Computed values

Task: estimate the r2SCAN-D4/SMD//B3LYP-D4 result for the silicon nitride wet-etch step in which aqueous HF with H3PO4 breaks the Si-N bond of the model cluster Si(NH2)3-N(SiH3)2 (explicit solvation by 3 extra waters, 1 molar etchant in preassociated form, associative channel) (remark: this method missed its lab check).
Answer: ΔG(isolated reactants → H-transfer TS4) at 25 °C -92.7 kJ mol⁻¹, G(INT4, adduct) − G(separated reactants) at 25 °C -92.8 kJ mol⁻¹, G(TS5, Si–N cleavage) − G(separated reactants) at 25 °C -78.8 kJ mol⁻¹ and ΔG of the product complex vs. separated reactants (25 °C) -134.4 kJ mol⁻¹

Task: estimate the r2SCAN result for interstitial H next to Ga substituting for In in bixbyite In2O3 (charge +1, C1 symmetry, local vibrational mode: the highest of 4, mainly a stretch of O-H).
Answer: fractional contribution of the defect's hydrogen atom to the kinetic energy of the mode 0.94, fractional contribution to the kinetic energy of the mode from one oxygen atom located 0.98 Å from the defect hydrogen 0.06 and tilt of the defect H atom's oscillation direction away from ⟨111⟩ 8 °

Task: estimate the PBEsol result for Rh self-diffusion along the coincidence interface of Rh(111) with Si-terminated 3C-SiC(111) (matched at 4:3 surface cells, rotated by 30°, SiC strained by 0.7% and 0.7%) (remark: the same calculation in r2SCAN missed its lab check; an idealized interface; may depend on the cell's width).
Answer: vacancy formation energy of Rh 1.68 eV

Q: What does PBEsol + Boltzmann transport give for Al-terminated C15 Al2Lu(100) with a flat, clean surface (primitive surface cell) (remark: the same calculation in r2SCAN missed its lab check on pure metals)?
A: The complement of the specularity parameter, 1 - p (0 for specular scattering) is 0.330, the resistivity increase due to surface scattering times film thickness, per surface, for thick films, averaged over the direction of current flow is 7.86 μΩ cm nm, the excess resistivity–thickness product per surface in the thick-film limit, along the less resistive of two orthogonal in-plane directions is 7.37 μΩ cm nm, the single-surface Δρ × thickness of a thick film, current along the less conductive of two orthogonal surface axes is 8.37 μΩ cm nm, the non-specularity 1 − p of electron scattering, unrelaxed geometry (0 if specular) is 0.339 and the thickness-normalised excess resistivity Δρ·d for one surface of a thick film, 100% diffuse scattering is 23.83 μΩ cm nm.

Task: estimate the ωB97M-V/SMD//B3LYP-D4 with no outer waters result for [ZnCl2(OH)(H2O)]⁻ in aqueous solution (tetrahedral, spin multiplicity 1).
Answer: WBO(Zn–Cl) 0.24, WBI(Zn–OH) 0.22 and Wiberg index of the zinc–water bond 0.09

Q: What does r2SCAN+rVV10 give for atomic O adsorbed on fluorinated α-Al2O3(0001), with 15.3 bridging F per nm² (coverage 0.73 per nm²) (remark: at best metastable, as a reacted form is lower in r2SCAN+rVV10)?
A: The slab deformation energy is 0.00 eV, the ΔE_int of the deformed adsorbate and slab is -0.10 eV, the E_c^nl contribution to E_ads is -0.05 eV and the zero-point energy change upon adsorption (ΔZPE) is 0.01 eV.

Q: What does RPBE//r2SCAN+rVV10 give for 2,2,6,6-tetramethyl-3,5-heptanedione (enol) adsorbed on clean TiN (100) facet (supercell area of 1.78 nm²) (remark: not checked against measurements)?
A: The adsorption energy of the intact molecule, negative when bound is 0.54 eV.

Task: estimate the r2SCAN+rVV10 result for Al0.83Sc0.17N (wurtzite), Lu content 2.08% of cation sites (relaxed lattice parameters and positions (zero stress), one Al39Sc8LuN48 SQS, no configurational averaging) (remark: not checked against measurements).
Answer: unit-cell dimension a 3.190 Å and c-axis lattice parameter 5.018 Å

Task: estimate the rev-vdW-DF2 result for AlCl adsorbed on Ni(111) (remark: this method missed its lab check on binding energies).
Answer: harmonic Gibbs free energy of adsorption at 10 Pa and 200 °C -1.78 eV, harmonic Gibbs free energy of adsorption at 10 Pa and 300 °C -1.55 eV and harmonic Gibbs free energy of adsorption at 10 Pa and 400 °C -1.32 eV

Task: estimate the scalar-relativistic CCSD(T) result for an isolated pair of neutral Co and La atoms (lowest electronic state found, relative to the separate atoms) (remark: not checked against measurements).
Answer: interaction energy ΔE_int at 0.45 Å 3046.9 eV, interaction energy ΔE_int at 0.5 Å 2168.6 eV, interaction energy ΔE_int at 0.6 Å 1178.9 eV, interaction energy ΔE_int at 0.7 Å 684.6 eV, interaction energy ΔE_int at 0.8 Å 401.6 eV and interaction energy ΔE_int at 0.9 Å 233.8 eV

Task: estimate the LAK on r2SCAN geometries result for an O atom (bonded to 1 In, 1 Ga and 1 Zn; 3.26 Å from the defect) at interstitial H (charge -1; as H on metal; nearest metals Zn at 1.7 Å, In at 1.8 Å, Ga at 3.0 Å, Zn at 3.0 Å and Ga at 3.5 Å) in amorphous InGaZnO4 cooled from the melt at 270 K/ps (remark: such values missed their lab check; a learned potential made the glass; usually not the lowest form at this charge).
Answer: NQCC C_Q for ¹⁷O 5.28 MHz

Q: What does CCSD(T)//ωB97X-D3(BJ) give for the gas-phase dissociation ZrEtCl2 → ZrEtCl + Cl (remark: not checked against measurements; a ground state's spin is unsure)?
A: The BDE at 0 K is 5.40 eV.